Simulation summary

Crystal	Case	Theory	Remark	Result
a-Al2O3 slab with 7.2 surface OH per nm²	reaction Mo(CO)6 → Mo(CO)5* + CO at a full inhibitor layer of 1-octanethiol (bound by OctSH + OH* → C8H17S* + H2O; 4.5 per nm²), less one molecule per cell,, 1.11 nm² cell	optB88-vdW//r²SCAN+rVV10	not checked against measurements; from a constrained structure, not a true saddle; one patch of a glass that a learned potential made; the slab has a lower form	ΔETS (vs. separated reactants) 3.61 eV; energy barrier with respect to the adsorbed state 4.22 eV
clean W(110)	reaction [C5H14NSi]* + MoCp2H2 → H* + [C5H14NSi]MoH(C5H5)2* (MoCp2H2 = bis(cyclopentadienyl)dihydridomolybdenum) at a full inhibitor layer of (dimethylamino)trimethylsilane (bound by SiMe3(NMe2) → SiC5H14N* + ½ H2; 2.0 per nm²), 1.48 nm² cell	r²SCAN+rVV10	not checked against measurements; a structure isn't fully relaxed; from a constrained structure, not a true saddle	ΔETS (vs. separated reactants) 3.65 eV; energy barrier with respect to the adsorbed state 4.27 eV
methylated amorphous SiO2 (a model of SiOCH), with 2.8 Si-CH3 and 1.4 OH per nm²	reaction O-H* + Hf(NMe2)4 → O-Hf(NMe2)3* + HNMe2 (Hf(NMe2)4 = tetrakis(dimethylamido)hafnium) at a full inhibitor layer of (dimethylamino)trimethylsilane (bound by SiMe3(NMe2) + H* → SiC3H9* + C2H7N; 0.7 per nm²), 1.45 nm² cell	optB88-vdW//r²SCAN+rVV10	not checked against measurements; one patch of a glass that a learned potential made; the slab may have a lower form; the top may be a constrained point on the way into the layer	ΔETS (vs. separated reactants) -0.62 eV
a-Si3N4 with 4.3 NH2/nm² and 4.3 NH/nm²	reaction N-H* + HfCp(NMe2)3 → N-Hf(C5H5)(NMe2)2* + HNMe2 (HfCp(NMe2)3 = (cyclopentadienyl)tris(dimethylamido)hafnium) at a full inhibitor layer of benzotriazole (bound by benzotriazole + NH2* → C6H4N3* + NH3; 3.4 per nm²), 1.16 nm² cell	rev-vdW-DF2//r²SCAN+rVV10	not checked against measurements; from a constrained structure, not a true saddle; its edge-sharing tetrahedra may be unusually reactive; one patch of a glass that a learned potential made; the slab has a lower form	ΔETS (vs. separated reactants) 5.05 eV; energy barrier with respect to the adsorbed state 5.73 eV; ETS(inhibited) − ETS(uninhibited), each at its best site 5.35 eV
clean Ru(0001)	reaction Ru(PhEt)(Et-chd) → Ru(PhEt)* + Et-chd* (Ru(PhEt)(Et-chd) = (1-ethyl-1,4-cyclohexadiene)(ethylbenzene)ruthenium) at a full inhibitor layer of acetylacetone (enol) (bound by Hacac → C5H7O2* + ½ H2; 2.5 per nm²), less one molecule per cell,, 1.57 nm² cell	optB88-vdW//r²SCAN+rVV10	not checked against measurements; from a constrained structure, not a true saddle; the inhibitors move aside, over an unknown barrier	ΔETS (vs. separated reactants) 1.51 eV; energy barrier with respect to the adsorbed state 2.86 eV; ETS(inhibited) − ETS(uninhibited), each at its best site 3.33 eV